DFT results

When P on O's site in monoclinic HfO2 in P21/c (on the O site with 3 Hf neighbours at a mean 2.08 Å, net spin 0 μB at charge +1 and 1 μB at charge 0) is calculated with HISS (remark: it has rearranged away from the named sites; a lower electronic state was found; one charge is never the lowest (negative U); such values missed their lab check), the ΔE_rel at q = +1, initial geometry q = 0 is 2.41 eV, the Huang–Rhys factor in charge state +1, starting from the geometry of charge state 0 is 49, the ħω_eff, charge state q = +1, along the +1/0 configuration coordinate is 47 meV, the ΔE_rel at q = 0, initial geometry q = +1 is 1.93 eV, the Huang–Rhys factor in charge state 0, starting from the geometry of charge state +1 is 71 and the ħω_eff, charge state q = 0, along the +1/0 configuration coordinate is 24 meV.
We ran RPBE on a single Ru adatom on Ge-substituted Cu(100) (Ge in 1/4 of the top layer) (remark: not checked against measurements; the adatom is metastable, as it's lower once it enters or rearranges the surface; functionals disagree on its spin; the added element's arrangement is assumed) and found that its activation barrier for atomic exchange between the adatom and the surface layer is 0.143 eV.
We ran r²SCAN on an O atom (neighbours Ga at 1.91 Å (which has 4 O), Zn at 1.96 Å (4 O), In at 2.24 Å (6 O), In at 2.33 Å (6 O); 2.3 Å from the defect) at an O vacancy (charge +2; the missing O was bonded to 1 In and 2 Ga; nearest metals In at 2.0 Å, Ga at 2.6 Å, Ga at 2.7 Å, Zn at 3.1 Å and Zn at 3.3 Å) in amorphous In-Ga-Zn oxide (In:Ga:Zn = 2:1:1) (remark: such values missed their lab check; a learned potential made the glass; the sign means little, as η is near 1) and found that its ¹⁷O quadrupolar coupling constant C_Q is 3.59 MHz and its quadrupolar asymmetry is 0.95.
When molybdenum(IV) chloride in P-31m is calculated with r²SCAN+rVV10//rev-vdW-DF2 (remark: has imaginary modes; open d shells are described poorly without a U; only collinear orders in a small cell were searched), the total magnetic moment per formula unit is 0.00 μB and the largest local moment is 1.19 μB.
When the OH⁺ + IrF3 + 2e⁻ fragmentation channel of gas-phase IrF3(OH) under electron impact is calculated with r²SCAN-D4//ωB97X-D3(BJ) (remark: not checked against measurements), the thermochemical threshold E_th(0 K) is 16.57 eV.
When a free-standing 0.39 nm thick (100) film of Ir in Fm-3m (2 atomic layers, 300 K, current along [011]) is calculated with PBEsol + non-self-consistent spin-orbit coupling on rescaled r²SCAN geometries (remark: not checked against measurements; the relaxation wasn't fully converged; functionals differ widely on its moments), the ballistic Landauer conductance per width is 10.3 G₀/nm, the ballistic conductance per unit area is 2.08 ×10¹⁵ S/m², the ballistic conductance per unit area normalised by its bulk value is 1.07 and the σ/σ_bulk (same constant τ) is 0.579.
When PO* → O* + P* on Al-terminated θ-CuAl2(001) is calculated with harmonic transition-state theory on r²SCAN+rVV10//rev-vdW-DF2 (remark: the same calculation in rev-vdW-DF2 missed its lab check on barriers; the surface itself rearranges), the log10(k_f/s⁻¹) at 200 °C is 6.7, the log10(k_f/s⁻¹) at 300 °C is 7.8, the log10(k_f/s⁻¹) at 400 °C is 8.6 and the log10 of the reverse rate coefficient in s⁻¹ per surface site at 300 °C, for unit coverages of the reacting species is -8.6.
When SiGe (F-43m) with Sb on 6.25% of the Ge sites (1.5×10²¹ cm⁻³) (ordered alloy, periodic array of neutral dopants, at the undoped r2SCAN lattice, no spin-orbit coupling) is calculated with LAK on r²SCAN geometries (remark: the same calculation in HSE06 missed its lab check), the calculated shift in bandgap energy from the undoped to the doped crystal (host-like band edges) is -0.022 eV.
When a slab model of the monoclinic ZrO2 (100) surface (P21/c, free-standing, 6 cation layers) (ε_xx = ε_yy = +3%, clean slab) is calculated with r²SCAN on r²SCAN+rVV10 geometries (remark: not checked against measurements), the surface formation energy (mean of both faces, relative to the equally strained crystal) is 1.62 J/m2, the energy with respect to strain-free monoclinic bulk (P21/c) is 554.5 meV per cation, the energy of the equally strained parent crystal relative to the unstrained bulk monoclinic (P21/c) phase is 59.9 meV per cation and the magnitude of the vacuum-level step across the film is 0.00 eV.
When an isolated pair of neutral O and Os atoms (lowest electronic state found, relative to the separate atoms) is calculated with scalar-relativistic MP2 (remark: not checked against measurements; lacks spin-orbit coupling, which matters here), the interaction potential at an internuclear distance of 0.8 Å is 144.0 eV, the interaction potential at an internuclear distance of 0.9 Å is 78.80 eV, the interaction potential at an internuclear distance of 1 Å is 41.79 eV, the interaction potential at an internuclear distance of 1.1 Å is 20.08 eV, the interaction potential at an internuclear distance of 1.2 Å is 7.251 eV and the interaction potential at an internuclear distance of 1.3 Å is -0.105 eV.
We ran r²SCAN+rVV10//rev-vdW-DF2 on adsorbed Si3H8 on tetragonal MoSi2(112) (Si termination, Si precoverage 16.9 nm⁻²) (simulation cell of 1.24 nm² in the surface plane) (remark: the same calculation in rev-vdW-DF2 missed its lab check on clean surfaces; the surface itself rearranges; the layer rearranges into a lower form than its reference; the layer has a lower arrangement that the search missed) and found that its adsorption energy E_ads (negative = bound) is -0.63 eV and its ΔE_ads relative to the clean surface (positive = weaker adsorption) is -0.11 eV.
We ran RPBE//rev-vdW-DF2 on triniobium octaiodide in R-3m (remark: not checked against measurements; open d shells are described poorly without a U) and found that its ΔH_f(298 K) from Nb(s) and I2(g, 1 bar), harmonic approximation is -0.472 eV per atom.
We ran r²SCAN+rVV10 on initially bare Pd(111), after adsorbing 15.3 H per nm² (0.79 nm² cell) (remark: its electronic state is in doubt; r2SCAN+rVV10's magnetism here may be an artefact) and found that its n_bb,broken per simulation cell is 0.0.
We ran ωB97M-V//ωB97X-D3(BJ) on the gas-phase reaction Si(CH3)3(NHSi(CH3)3) + B(OH)(OSiH3)2 → Si(CH3)3(OB(OSiH3)2) + Si(CH3)3(NH2) (second reactant: a molecular model of boron's hydroxyl; surface modeled: silica) (remark: not checked against measurements) and found that its reaction enthalpy ΔH_r (298 K) is -45.1 kJ/mol, its molar Gibbs energy change on reaction at 100 °C and a pressure of 1 bar is -47.4 kJ/mol, its molar Gibbs energy change on reaction at 200 °C and a pressure of 1 bar is -47.8 kJ/mol, its molar Gibbs energy change on reaction at 300 °C and a pressure of 1 bar is -48.2 kJ/mol and its molar Gibbs energy change on reaction at 400 °C and a pressure of 1 bar is -48.5 kJ/mol.
When the aqueous cleavage of the Si-H bond of SiH-H on an edge of a ten-atom cage cut from silicon and capped with H, as on a (100) face (a cluster model of silicon) by F⁻ (3 extra explicit H2O, [etchant] = 1 M, associative pathway) is calculated with ωB97M-V/C-PCM//B3LYP-D4 (remark: this method missed its lab check; the change with temperature is unreliable), the log10 of the per-bond transition state theory rate in s⁻¹ at 80 °C in 1 M etchant is -6.4.
When an In atom (bonded to 3 N) of gaseous tris(dimethylamido)indium (In(NMe2)3) (isolated molecule) is calculated with HSE06 ΔSCF on r²SCAN+rVV10 geometries (remark: its lab check passed, but lacked some of these elements; its calibration, in a metal, may not carry over), the E_B(In 3d5/2) (E_vac = 0, calibrated to one experimental line) is 450.22 eV.
We ran r²SCAN + transition-state theory with r²SCAN vibrations on complex of one Ca atom on an Si site and one Si vacancy in calcium disilicide in R-3m (remark: this method missed its lab check on diffusion in compounds; a lower path may exist; may not be converged with the cell's size; an unusually large prefactor, for which the harmonic approximation is untested) and found that its base-10 logarithm of the c-axis defect diffusivity in cm²/s at 300 °C is -38.0.
When the initial uptake of SnCl4 with no inhibitor on bare Si(100), with buckled dimers (p(2×2)) versus amorphous Si3N4 with 4.3 NH2 and 4.3 NH per nm² (precursor pressure of 10 Pa) is calculated with transition-state theory on rev-vdW-DF2//r²SCAN+rVV10 (no better than guessing on published processes) (remark: this method missed its lab check on sticking probabilities; first steps on ideal surfaces, not a film's selectivity; one patch of a glass that a learned potential made; the slab has a lower form; this approach missed its lab check on selectivity; uptake on bare Si may be too high), the log10 uptake rate ratio (bare Si to Si3N4) at 250 °C is 0.1, the log10 uptake rate ratio (bare Si to Si3N4) at 400 °C is 0.4 and the log10 uptake rate ratio (bare Si to Si3N4) at 550 °C is 0.9.
We ran DD-PBE0 on r²SCAN+rVV10 geometries on perovskite CaTiO3 with 2 La for Ca and 2 Ga for Ti in 8 formula units (one quasi-random cell, stress-free, space group Pm) (remark: not checked against measurements) and found that its calculated E_gap is 3.89 eV.
When the PF3⁺ + RhH(PF3) + 2e⁻ fragmentation channel of gas-phase RhH(PF3)2 under electron impact is calculated with ωB97M-V//ωB97X-D3(BJ) (remark: not checked against measurements), the thermochemical threshold E_th(0 K) is 12.85 eV.
When Ge–Si bond oxidation by aqueous H2O2/HF in the GeH2(SiH3)-SiH3 cluster model of SiGe (microsolvated by 3 additional waters, 1 M etchant with its components preassociated, oxidation in a single step) is calculated with PBE0-D3(BJ)/SMD//B3LYP-D4 (remark: this method missed its lab check), the free energy of the pre-reaction complex with respect to the isolated reactants at 25 °C is 30.3 kJ/mol, the Gibbs energy of the transition state relative to the separated reactants (Ge-O forms, Si-O forms, Ge-Si breaks, O-O breaks and 4 H transfers, 25 °C) is 110.1 kJ/mol and the ΔG_PC relative to isolated reactants (T = 25 °C) is -385.8 kJ/mol.
When the decomposition of adsorbed BC to B and C adatoms on the Mo(110) facet is calculated with RPBE//rev-vdW-DF2 (remark: not checked against measurements), the reaction energy for separately adsorbed reactants and products is 0.52 eV.
When O on C's site next to a vacancy of Si in 3C-SiC in F-43m (3C polytype, charge 0, spin 1, about C3v symmetry, nucleus: Si with 4 C at 1.88 to 1.89 Å, 4.65 Å from the atom with the most spin, mean of 3 alike) is calculated with HSE (remark: the isotropic part lacks core polarization), the smallest-magnitude principal value of the ²⁹Si hyperfine tensor is -0.98 MHz, the ²⁹Si A-tensor principal component of second-largest magnitude is -1.04 MHz and the ²⁹Si principal hyperfine coupling constant of largest magnitude is -2.02 MHz.
We ran ωB97X-D3(BJ) on gaseous Si2⁺ (quartet, cation of: disilicon) and found that its q_Hirshfeld per Si atom is 0.50 e and its Hirshfeld spin population ρ_spin of each Si is 1.5.
When the elementary step CH2CHCHCH* + * → CHCHCHCH* + H* on Ru(0001) is calculated with RPBE//rev-vdW-DF2, the E_a from the adsorbed reactant is 0.47 eV.
We ran PBEsol on HSE06 geometries on a vacancy–carbon defect pair (VN–CSi) in β-trisilicon tetranitride in P63/m (charge 0, spin 1/2, on the N site with 3 Si at a mean 1.73 Å, about Cs symmetry, nucleus: C with 3 N at 1.45 to 1.46 Å, part of the defect and with the most spin) and found that its ¹³C Fermi contact term a is 195 MHz, its ¹³C anisotropic hyperfine parameter b (A∥ = a + 2b) is 61.1 MHz and its atomic spin population (Voronoi partitioning) is 0.549 electrons.
When an O atom (bonded to 3 In; to 2 In and 1 Ga without the defect; 3.55 Å from the defect) at interstitial H (charge +1; as a hydroxyl; nearest metals In at 2.7 Å, In at 2.7 Å, In at 2.8 Å, In at 3.0 Å and In at 3.1 Å) in amorphous In-Ga-Zn oxide (In:Ga:Zn = 4:1:1) is calculated with r²SCAN (remark: not checked against measurements; a learned potential made the glass; the structure isn't a minimum in HSE06; includes a lasting rearrangement of the glass; without the cell's charged background, about 0.2 eV higher per unit of positive charge; with the core hole its sign may differ), the initial-state ΔBE(O 1s) vs. the O mean in the defect-free film is -0.87 eV and the initial-state oxygen 1s core-electron binding energy minus that of the same atom without the defect is 0.04 eV.
We ran PBE0-D3(BJ)//ωB97X-D3(BJ) on the gas-phase dissociation NiCl2(SMe2) → NiCl2 + Me2S (remark: not checked against measurements) and found that its bond cleavage energy at 0 K is 1.16 eV.
We ran harmonic transition-state theory on optB88-vdW//rev-vdW-DF2 on MoO(NH3)* dissociation to MoO* + NH3* on β-Mo2N(001) (Mo/N termination) (remark: the same calculation in rev-vdW-DF2 missed its lab check on barriers) and found that its log10(k_f/s⁻¹) at 200 °C is 1.6, its log10(k_f/s⁻¹) at 300 °C is 3.7 and its log10(k_f/s⁻¹) at 400 °C is 5.1.
When a C atom (in C3H9Si; bonded to 3 H and Si; one of 3 alike) of reacted SiMe3F (split into C3H9Si (on Si) and F (on Si)) on pristine NiSi(010) in the Pnma setting with b as the smallest lattice parameter (coverage 0.89 × 10¹⁴ cm⁻²) is calculated with r²SCAN ΔSCF on r²SCAN+rVV10 geometries (remark: its lab check passed, but had no case like this; the thin slab distorts; the surface is metastable, as it has a lower form; other products may be lower), the C 1s binding energy (referenced to the Fermi level, calibrated to one measured line) is 283.62 eV.
We ran ωB97M-V//ωB97X-D3(BJ) on the reaction SOCl2⁺(g) → SOCl(g) + Cl⁺(g) (remark: not checked against measurements) and found that its dissociation energy D_0 is 4.43 eV.
We ran HSE06-D3(BJ)//r²SCAN+rVV10 with a ωB97M-V cluster correction on the reaction AsH3(g) + Cl* → AsH2* + HCl(g) (exchange with a surface group; the two bonds swap partners) at a surface Ge atom on Ge(111)-Cl surface (1.25 nm² slab cell) (remark: not checked against measurements) and found that its energy of adsorption before reaction, with negative values for bound states is -0.15 eV, its energy change on going from the separated reactants to the separated products is -0.15 eV, its pre-desorption reaction energy, from separated reactants to adsorbed products is -0.32 eV and its desorption energy of the gas-phase product is 0.17 eV.